formula & space group & system & functional & remark & result \\
\hline
RbZnP & P-6m2 & (11-20) surface, 10.1 Å film & DFT-PBEsol & - & IP 3.53 eV \\
VBiMnO5 & P1 & Hf atom occupying a vanadium lattice site (Hf_V), 1 in 4 & DFT (r2SCAN) & - & total spin magnetic moment of the cell 1 Bohr magnetons; maximum local spin moment 4.247 Bohr magnetons \\
AlBN2 & R3m & (11-20) surface, 7.1 Å film & SCAN+rVV10 & - & EA 2.53 eV \\
Sn2GeSi & P21/m & (010) surface, 6.4 Å film, hydrogen-capped & DFT (LDA) & doubtful: it includes the strain energy of another functional's geometry & surface energy referenced to the bulk and molecular H2 0.323 J m-2 \\